Calculated properties

Mn_Ni in Y₂PtNiC (space group P4/mmm) (1 of 6 replaced) was studied in PBEsol, where its cell length a equals 4.900 Å, its lattice constant c equals 3.591 Å, its average distance from the dopant site to its 2 nearest neighbors equals 1.799 Å and its volumetric strain based on volume per atom equals 0.138 %. ordered AlAs₀.₈Sb₀.₂ (space group Cm) was studied in r2SCAN, where its theoretical max. energy gap near EF equals 1.395 eV and its theoretical HOMO-LUMO energy gap ΔEHL equals 1.395 eV. Within HISS, Ag_Cu in Mg₂CuGaS₄ (space group I4̄2m) (1 of 5 replaced) is found to have a theoretical max. energy gap near EF of 3.680 eV and a theoretical HOMO-LUMO energy gap ΔEHL of 3.680 eV. The (001) surface of Nb2Sn3 (space group Cmce) (10.6 Å film) was studied in HISS, where its E_vac − EF equals 4.28 eV. Within PBEsol, the (110) facet of SrLa₄Ag₅ (space group P4/mmm) (slab thickness = 8.0 Å) is found to have a N(E) within ~0.2 eV of EF of 1.133 states/eV per atom. The (110) facet of VMoFe₂ (space group P4/mmm) (slab thickness = 3.9 Å) was studied in PBEsol+DMFT, where its largest lasting magnetic moment of any d shell in the paramagnetic regime equals 0.491 μB, its largest unscreened (instantaneous) d-shell local moment equals 1.917 μB and its quasiparticle mass renormalization equals 1.547. Within LAK, Pd₃AgSe₆ (space group R3) (remark: doubtful) is found to have a N(E) within ~0.4 eV of EF of 0.418 states/eV per atom. Within PBEsol, v_Ti (q = 0) in TiCrCo₂ (space group P4/mmm) (32-site supercell, all Δμ = 0 relative to the elemental phases) is found to have a formation enthalpy of 3.49 eV. Within TASK, a sheet of PdTeI2 is found to have an electron affinity χ of 5.33 eV. The (110) facet of ordered Ta₂W₀.₅Mo₂.₅ (space group P4/mmm) (slab thickness = 9.0 Å) was studied in EAM (force field), where its surface formation energy equals 2.20 J/m2. The (110) facet of ordered In₀.₅Al₀.₅As₀.₅Sb₀.₅ (space group Pmn2₁) (slab thickness = 11.2 Å) was studied in optB86b-vdW (remark: doubtful: it includes the strain energy of another functional's geometry), where its surface formation energy equals 0.59 J/m2. Within HSE06, the (100) surface of Fe4Pt2Pd3 (space group C2/m) (12.0 Å film) (remark: doubtful) is found to have a spin polarization P close to the Fermi level of -43.44 %.